Crystal  Space group  Case  Functional  Result
NiAs-type PtSn  P6$_{3}$/mmc, hexagonal  Si substitutional on Sn, 1 in 24  PET-OMat-S (machine-learned potential)  ΔE$_{sub}$ 0.2 eV
Hf3MoRu2  P4/mmm  (110) surface, 6.8 Å film  r2SCAN meta-GGA  density of electronic states g(E) within roughly 0.2 eV on either side of the Fermi level 1.047 states/eV per atom
RhNi$_{3}$ intermetallic  P6$_{3}$/mmc, hexagonal  (0001) surface, 6.1 Å film  v2-sregTM  magnetic moment per atom 0.8 μB per atom
lanthanum bismuth telluride La$_{2}$BiTe  R$\bar{3}$m, rhombohedral  Se substitutional on Te, 1 in 7  DFT (PBEsol)  density of electronic states g(E) within roughly 0.4 eV on either side of the Fermi level 0.484 states/eV per atom